{"formula": "ring-C5 adsorbed on Rh(211)", "case": "ring-C5: a ring of bare carbon atoms", "xc": "rev-vdW-DF2", "remark": "the surface itself rearranges", "shortest bond from adsorbate C to surface Rh [Å]": 1.86, "longest C-C bond length within the adsorbate [Å]": 1.49}